DFT results

Th diffusion in the Ir bulk; RPBE (remark: the same calculation in r2SCAN missed its lab check); total activation energy for diffusion 2.86 eV